DFT results

| Crystal | Symmetry | System | Method | Remark | Result |
|---|---|---|---|---|---|
| (11-20) AgCo$_2$Ru surface | P3m1, no. 156 | 3.9 Å thick film | r2SCAN+rVV10 | - | magnetic moment per atom 1.39 μB/atom |
| LaB$_3$O$_6$ | C2/c, no. 15 | H$_\text{O}$ (site 1 of 3), site fraction 1/36 | r²SCAN | - | net magnetic moment of the simulation cell (spin only) 1 Bohr magnetons; largest local spin magnetic moment μ$_{spin}$ 0.146 Bohr magnetons |
| InGa4AsSb4 | Cm | - | HSE | - | calculated E$_{gap}$ 0.44 eV |
| Al$_6$Au$_3$Co | P3m1, no. 156 | neutral Co$_\text{Au}$ (next to 7 Al), 40-atom supercell, referenced to the pure elements | r2SCAN+rVV10 | doubtful | energy of formation -0.64 eV |
| Ga$_2$ZnSiAs$_4$ | I-42m, no. 121 | - | rVV10 | doubtful: the gap is so narrow that the bands may be inverted | reciprocal of the direction-averaged inverse hole effective mass 0.050 m_e |
| Al$_2$Sc$_4$Y$_6$PN$_{11}$ | P1, no. 1 | - | r2SCANh | - | calculated largest energy gap near the Fermi level 1.299 eV; calculated highest occupied to lowest unoccupied eigenvalue gap 1.299 eV |
| Bi$_2$Pd$_3$S$_2$ | I2$_1$3, no. 199 | neutral Pd$_\text{Bi}$, 28-atom supercell, referenced to the pure elements | r²SCAN | - | energy of formation 1.12 eV |
| Ta4PdIr11 | Amm2 | close pair | r2SCAN+SOC | doubtful: it includes the strain energy of another functional's geometry | binding energy E$_b$ of the defect pair (negative for attraction) -0.039 eV |
| ScSiTe$_3$ | P-31m, no. 162 | - | r2SCAN+rVV10 | - | reciprocal of the direction-averaged inverse hole effective mass 0.301 m_e |
| Sn$_4$AuSb$_3$ | Pmn2$_1$, no. 31 | In$_\text{Sn}$ (site 1 of 3), site fraction 1/16 | DFT-LDA | - | density of electronic states g(E) within roughly 0.4 eV on either side of the Fermi level 0.242 states/eV per atom |
| AlZr$_5$C$_2$ | P-6m2, no. 187 | Sn$_\text{Al}$, site fraction 1/4 | BEEF-vdW | - | ΔE$_{sub}$ -0.72 eV |
| Sr2Pt3AgSn4 | P-4m2 | Ni substituting for Pt (4-fold site), 1 in 12 | WC | - | density of electronic states g(E) within roughly 0.4 eV on either side of the Fermi level 0.474 states/eV per atom |
| InAu$_4$Si | P-1, no. 2 | - | GGA-PBEsol | - | lattice parameter along the a axis 4.484 Å; unit cell dimension b 6.622 Å; unit-cell parameter c 7.716 Å; calculated density 13.90 g/cm³; mean NN distance 2.534 Å; smallest interatomic separation 2.434 Å |
| (0 1 0) ordered Mg$_{0.5}$Cd$_{0.25}$Hg$_{0.25}$Se surface | Cm, no. 8 | 6.4 Å thick film | GGA-PBEsol | - | γ$_{surf}$ 0.41 J m-2 |
| (10-11) Zr$_3$O$_2$ surface | R-3c, no. 167 | 6.9 Å thick film | r2SCAN+D3(BJ) | - | γ$_{surf}$ 2.10 J m-2 |
| CdZnTe2 | R3m | In substituting for Zn, 1 in 7 | r²SCAN | doubtful | net magnetic moment of the simulation cell (spin only) 0.500 Bohr magnetons; largest local spin magnetic moment μ$_{spin}$ 0.117 Bohr magnetons |